First-principles data

compound	case	theory	remark	result
reaction Ir(cod)(Cp)* + O* → Ir(Cp)* + cyclo[CH(O)CH2CH2CHCHCH2CH2CH]* on Ir(100)	cod: 1,5-cyclooctadiene	harmonic transition-state theory on RPBE//rev-vdW-DF2	the path may rise further; only an estimate, as no saddle converged	log10(kf/s⁻¹) at 200 °C, per site at unit coverages -12.8; log10(kf/s⁻¹) at 300 °C, per site at unit coverages -8.2; log10(kf/s⁻¹) at 400 °C, per site at unit coverages -5.1; log10 of the site-normalized backward rate constant in s⁻¹ at unit coverages, 300 °C -23.7
reaction Al(hfac)(CH3)* → Al(hfac)* + CH3* on Al/Cu-terminated θ-CuAl2(101)	hfac: hexafluoroacetylacetonate	harmonic transition-state theory on rev-vdW-DF2	this method missed its lab check on barriers	log10(k1/s⁻¹), forward step, T = 200 °C 3.4; log10(k1/s⁻¹), forward step, T = 300 °C 5.0; log10(k1/s⁻¹), forward step, T = 400 °C 6.1; log10 of the site-normalized backward rate constant in s⁻¹ at unit coverages, 300 °C 9.6